Simulation summary

Task: estimate the DFT (PBEsol) result for Al₃TiNiCoRh₂ (space group Amm2).
Answer: average distance d_avg from Ti to the 8 nearest atoms 2.554 angstrom

Q: What does DFT (PBEsol) give for ordered Hf₀.₅Ti₀.₂₅Zr₀.₂₅O₂ (space group Amm2)?
A: The average distance d_avg from Ti to the 8 nearest atoms is 2.150 angstrom.